{"compound": "Ga2Al2MgCdO8", "space_group": "Imm2", "method": "r2SCAN+D3(BJ)", "remark": "doubtful: it includes the strain energy of another functional's geometry", "energy of mixing from CdMgGa4O8 and CdMgAl4O8 in the F-43m structure [meV/atom]": 5.117}